DFT results

gaseous SBr, name: sulfur monobromide / ωB97X-D3(BJ) / charge on the S atom from Hirshfeld population analysis (HPA) -0.03 e / charge on the Br atom from Hirshfeld population analysis (HPA) 0.03 e / Hirshfeld Nα − Nβ for the S atom 0.81 / Hirshfeld Nα − Nβ for the Br atom 0.19
gaseous H2SO4⁻, doublet, in loosely held pieces, anion of: sulfuric acid / ωB97X-D3(BJ) / charge on the S atom from Hirshfeld population analysis (HPA) 0.33 e / Hirshfeld Nα − Nβ for the S atom 0.46
gaseous SH(OiPr), name: hydrido(isopropoxo)sulfur / ωB97X-D3(BJ) / charge on the S atom from Hirshfeld population analysis (HPA) 0.01 e / Hirshfeld atomic charge of the terminal H on the S centre 0.05 e / Hirshfeld charge on the isopropoxide ligand -0.06 e
gaseous SO3⁺, doublet, cation of: sulfur trioxide / ωB97X-D3(BJ) / charge on the S atom from Hirshfeld population analysis (HPA) 0.86 e / least positive Hirshfeld partial charge among the oxygen atoms 0.00 e / most positive O net atomic charge by Hirshfeld partitioning 0.14 e / Hirshfeld Nα − Nβ for the S atom -0.01 / lowest integrated spin density on a single O atom (Hirshfeld partitioning) 0.14 / highest oxygen atomic spin population (Hirshfeld) 0.72
gaseous SF2Br⁻, singlet, anion of: bromodifluorosulfur / ωB97X-D3(BJ) / charge on the S atom from Hirshfeld population analysis (HPA) 0.05 e / least positive Hirshfeld partial charge among the fluorine atoms -0.28 e / most positive F net atomic charge by Hirshfeld partitioning -0.16 e / charge on the Br atom from Hirshfeld population analysis (HPA) -0.61 e
gaseous SF2Cl⁻, singlet, anion of: chlorodifluorosulfur / ωB97X-D3(BJ) / charge on the S atom from Hirshfeld population analysis (HPA) 0.03 e / least positive Hirshfeld partial charge among the fluorine atoms -0.30 e / most positive F net atomic charge by Hirshfeld partitioning -0.17 e / charge on the Cl atom from Hirshfeld population analysis (HPA) -0.57 e
gaseous SO2F, name: fluorodioxosulfur / ωB97X-D3(BJ) / charge on the S atom from Hirshfeld population analysis (HPA) 0.55 e / Hirshfeld atomic charge of each O -0.23 e / charge on the F atom from Hirshfeld population analysis (HPA) -0.08 e / Hirshfeld Nα − Nβ for the S atom 0.44 / spin population (Hirshfeld) of each oxygen atom 0.23 / Hirshfeld Nα − Nβ for the F atom 0.10
gaseous SOBr⁺, singlet, cation of: bromooxosulfur / ωB97X-D3(BJ) / charge on the S atom from Hirshfeld population analysis (HPA) 0.68 e / charge on the O atom from Hirshfeld population analysis (HPA) -0.04 e / charge on the Br atom from Hirshfeld population analysis (HPA) 0.36 e